DFT results

Task: estimate the r2SCAN+rVV10 result for P-3m1 MgO₂H₂(0001) with a R-3c Ga₂O₃(0001) overlayer.
Answer: ideal work of separation 1.12 J/m², shortest nearest-neighbour distance across the interface 1.72 Å and potential step due to the interface dipole 3.12 eV

Q: What does r2SCAN+rVV10 give for F-43m SiGe(110) with a P6₃/mmc CuAlO₂(10-10) overlayer?
A: The ideal work of separation is 1.05 J/m², the shortest nearest-neighbour distance across the interface is 1.76 Å and the potential step due to the interface dipole is -0.641 eV.